Computed values

1. Cd impurity in Cu at 600 °C and −0.8 GPa: LDA (remark: positive pressure is hydrostatic tension) exchange barrier 0.495 eV, log10 of the solute's D in cm²/s -13.60